Formula  Theory  Remark  Adatom jump rate per path on the terrace at 25 °C [s⁻¹]  Adatom jump rate per path on the terrace at 100 °C [s⁻¹]  Adatom jump rate per path on the terrace at 250 °C [s⁻¹]  Adatom jump rate per path on the terrace at 400 °C [s⁻¹]
single Cu adatom at a B-type step on Cu(111) with 50% Co in the edge row, at every other site  transition-state theory on r2SCAN+rVV10 with PBEsol's prefactor  this method missed its lab check on barriers; the added element's arrangement is assumed; only a scale, as the barrier is under 3 kT  1.5e+11  2.6e+11  4.7e+11  6.5e+11